First-principles data

vdW-DF-cx run on VRh3 in Pm-3m, Co substituting for V, 1 in 8 (remark: doubtful: it includes the strain energy of another functional's geometry) finished: substitution energy = 1.94 eV
HSE run on BaMgH4 in No. 63, Ga(Mg), 1 in 8 (remark: doubtful: it includes the strain energy of another functional's geometry) finished: substitution energy = 2.44 eV
r2SCAN+rVV10 run on MgC2 in No. 136, Sn(Mg), 1 in 8 (remark: doubtful: it includes the strain energy of another functional's geometry) finished: substitution energy = 4.50 eV
GGA-PBEsol run on SrMg6Ga2 in No. 123, In(Mg) (site 1 of 3), 1 in 24 finished: substitution energy = -0.45 eV